DFT results

[r²SCAN] Ge5Si (P-3m1), -2% biaxial strain in the (0001) plane: lattice parameter along the a axis = 3.884 Å, cell length c = 19.75 Å, calculated density = 5.036 g/cm^3, average distance from each atom to its closest neighbor = 2.398 Å, minimum first-shell distance around Si = 2.384 Å, longest Si–neighbour distance in the first coordination sphere = 2.404 Å
[PBEsol] Cd3SeTe2 (I-4m2), at 4.5 GPa: lattice parameter along the a axis = 4.394 Å, cell length c = 18.39 Å, calculated density = 6.279 g/cm^3, average distance from each atom to its closest neighbor = 2.659 Å, minimum first-shell distance around Te = 2.723 Å, longest Te–neighbour distance in the first coordination sphere = 2.723 Å
[r²SCAN] TiHfSr3O7 (I4mm), -2% biaxial strain in the (110) plane: lattice parameter along the a axis = 4.007 Å, cell length c = 20.16 Å, calculated density = 6.172 g/cm^3, average distance from each atom to its closest neighbor = 2.109 Å, minimum first-shell distance around Hf = 2.004 Å, longest Hf–neighbour distance in the first coordination sphere = 2.064 Å
[PBEsol] PtTiSi2 (Pmmm): lattice parameter along the a axis = 3.478 Å, b-axis length = 3.864 Å, cell length c = 4.144 Å, calculated density = 8.919 g/cm^3, average distance from each atom to its closest neighbor = 2.599 Å
[PBE] RbSnClI2 (P4/mmm), at 4 GPa: lattice parameter along the a axis = 5.949 Å, cell length c = 5.271 Å, calculated density = 4.392 g/cm^3, average distance from each atom to its closest neighbor = 3.039 Å
[PBE] Al3Ge2 (P4/mbm): lattice parameter along the a axis = 7.732 Å, cell length c = 3.037 Å, calculated density = 4.137 g/cm^3, average distance from each atom to its closest neighbor = 2.739 Å
[PBE] CrHfCN (R3m), at 5 GPa: lattice parameter along the a axis = 3.137 Å, cell length c = 14.64 Å, calculated density = 10.24 g/cm^3, average distance from each atom to its closest neighbor = 2.141 Å, mean distance between the chromium site and the 6 closest atoms = 2.139 Å
[PBE] Co2FeMoP2 (P-62m), +2% uniaxial strain along [0001]: lattice parameter along the a axis = 5.738 Å, cell length c = 7.364 Å, calculated density = 7.869 g/cm^3, average distance from each atom to its closest neighbor = 2.237 Å, minimum first-shell distance around P = 2.168 Å, longest P–neighbour distance in the first coordination sphere = 2.605 Å